Computed values

According to v2-sregTM, a (001) film of Ir2Rh (about 11 Å thick, with Au for the outermost Rh) has a density of states within about 0.2 eV of the Fermi level of 1.232 states/eV per atom.
According to r2SCAN+D3(BJ), Ag4In [R-3m] (remark: doubtful) has a density of states within about 0.2 eV of the Fermi level of 0.315 states/eV per atom.
According to MS0, WNi2Cu [P4/mmm] has a density of states within about 0.2 eV of the Fermi level of 0.540 states/eV per atom and a mean Fermi velocity of 4.477 10⁵ m/s.
According to HSE06, the (100) surface of Zr3TiN4 [I4/mmm] (4.5 Å film) (remark: doubtful) has a density of states within about 0.2 eV of the Fermi level of 0.403 states/eV per atom.